| Compound | System | Functional | Remark | Electromechanical coupling kt² [%] |
|---|---|---|---|---|
| wurtzite AlN with Li on 12.5% of the cation sites and P on 12.5% of the cation sites | stress-free, one quasi-random Al36Li6P6N48 cell | LDA | the same calculation in r2SCAN+rVV10 missed its lab check | 11.6 |
| (Ga, Lu)-codoped w-AlN with Ga on 8.33% and Lu on 8.33% of cation sites | cell and ions relaxed to zero stress, single Al$_{40}$Ga$_{4}$Lu$_{4}$N$_{48}$ SQS cell | HSE06 | the same calculation in r2SCAN+rVV10 missed its lab check | 7.8 |
| wurtzite Al0.67Sc0.33N with B on 16.7% of the cation sites | (0001) film at -1% biaxial strain, one quasi-random Al24Sc16B8N48 cell | r²SCAN | the same calculation in r2SCAN+rVV10 missed its lab check | 11.1 |
| Ga-doped wurtzite Al$_{0.75}$Sc$_{0.25}$N with Ga on 50% of cation sites | cell and ions relaxed to zero stress, single Ga$_{24}$Sc$_{12}$Al$_{12}$N$_{48}$ SQS cell | r²SCAN | the same calculation in r2SCAN+rVV10 missed its lab check | 8.1 |
| (Zn, Zr)-codoped w-AlN with Zn on 16.7% and Zr on 16.7% of cation sites | (0001) film, biaxial strain ε = -2%, one quasi-random cation arrangement in an Al$_{32}$Zn$_{8}$Zr$_{8}$N$_{48}$ cell | r²SCAN | the same calculation in r2SCAN+rVV10 missed its lab check | 6.1 |
| Mg-doped wurtzite ZnO with Mg on 33.3% of cation sites | cell and ions relaxed to zero stress, single Zn$_{32}$Mg$_{16}$O$_{48}$ SQS cell | PBEsol | not checked against measurements | 11.2 |
| (Zn, Si)-codoped w-Al$_{0.75}$Sc$_{0.25}$N with Zn on 4.17% and Si on 4.17% of cation sites | cell and ions relaxed to zero stress, single Al$_{32}$Sc$_{12}$Si$_{2}$Zn$_{2}$N$_{48}$ SQS cell | r2SCAN+rVV10 | this method missed its lab check | 15.1 |
| (Zn, Ge)-codoped w-GaN with Zn on 4.17% and Ge on 4.17% of cation sites | cell and ions relaxed to zero stress, single Ga$_{44}$Zn$_{2}$Ge$_{2}$N$_{48}$ SQS cell | r2SCAN+rVV10 | not checked against measurements | 1.6 |
| La-doped wurtzite AlN with La on 25% of cation sites | cell and ions relaxed to zero stress, single Al$_{36}$La$_{12}$N$_{48}$ SQS cell | r2SCAN+rVV10 | this method missed its lab check | 3.2 |
| wurtzite AlN with Mg on 8.33% of the cation sites and Ge on 8.33% of the cation sites | stress-free, one quasi-random Al40Mg4Ge4N48 cell | r2SCAN+rVV10 | this method missed its lab check | 6.7 |
| (Ca, Ge)-codoped w-GaN with Ca on 8.33% and Ge on 8.33% of cation sites | cell and ions relaxed to zero stress, single Ga$_{40}$Ca$_{4}$Ge$_{4}$N$_{48}$ SQS cell | PBEsol | not checked against measurements | 1.8 |
| Gd-doped wurtzite GaN with Gd on 8.33% of cation sites | (0001) film, biaxial strain ε = +2%, one quasi-random cation arrangement in a Ga$_{44}$Gd$_{4}$N$_{48}$ cell | PBEsol | not checked against measurements | 5.2 |
| (Ca, Nb)-codoped w-GaN with Ca on 16.7% and Nb on 8.33% of cation sites | cell and ions relaxed to zero stress, single Ga$_{36}$Ca$_{8}$Nb$_{4}$N$_{48}$ SQS cell | r2SCAN+rVV10 | not checked against measurements | 3.9 |
| wurtzite GaN with Gd on 33.3% of the cation sites | (0001) film at 0% biaxial strain, one quasi-random Ga32Gd16N48 cell | r²SCAN | not checked against measurements | 7.2 |
| wurtzite GaN with Lu on 16.7% of the cation sites | (0001) film at +3% biaxial strain, one quasi-random Ga40Lu8N48 cell | r²SCAN | not checked against measurements | 10.8 |
| wurtzite-type ZnS | variable-cell relaxation to zero stress | HSE06 | not checked against measurements | 0.2 |
| wurtzite AlN with Y on 16.7% of the cation sites | (0001) film at +3% biaxial strain, one quasi-random Al40Y8N48 cell | PBEsol | the same calculation in r2SCAN+rVV10 missed its lab check | 20.3 |
| Al-doped wurtzite Ga$_{0.75}$Sc$_{0.25}$N with Al on 16.7% of cation sites | cell and ions relaxed to zero stress, single Ga$_{28}$Sc$_{12}$Al$_{8}$N$_{48}$ SQS cell | r2SCAN+rVV10 | not checked against measurements | 8.8 |
| (Ca, Ti)-codoped w-GaN with Ca on 16.7% and Ti on 16.7% of cation sites | (0001) film, biaxial strain ε = +2%, one quasi-random cation arrangement in a Ga$_{32}$Ca$_{8}$Ti$_{8}$N$_{48}$ cell | LDA | not checked against measurements | 9.1 |
| (B, Gd)-codoped w-AlN with B on 8.33% and Gd on 8.33% of cation sites | cell and ions relaxed to zero stress, single Al$_{40}$B$_{4}$Gd$_{4}$N$_{48}$ SQS cell | r2SCAN+rVV10 | this method missed its lab check | 8.4 |
| Sc-doped wurtzite GaN with Sc on 16.7% of cation sites | (0001) film, biaxial strain ε = 0%, one quasi-random cation arrangement in a Ga$_{40}$Sc$_{8}$N$_{48}$ cell | LDA | not checked against measurements | 4.5 |
| (Ca, Si)-codoped w-AlN with Ca on 16.7% and Si on 16.7% of cation sites | (0001) film, biaxial strain ε = -3%, one quasi-random cation arrangement in an Al$_{32}$Ca$_{8}$Si$_{8}$N$_{48}$ cell | r2SCAN+rVV10 | this method missed its lab check; functionals disagree widely | 0.7 |
| wurtzite GaN with Mg on 25% of the cation sites and Ta on 12.5% of the cation sites | stress-free, one quasi-random Ga30Mg12Ta6N48 cell | PBEsol | not checked against measurements | 5.3 |
| wz-Al$_{0.75}$Sc$_{0.25}$N with Si and compensating vacancies on 6.25% and 2.08% of the cation lattice sites, respectively | cell and ions relaxed to zero stress, single Al$_{32}$Sc$_{12}$Si$_{3}$N$_{48}$ SQS cell | LDA | the same calculation in r2SCAN+rVV10 missed its lab check | 19.4 |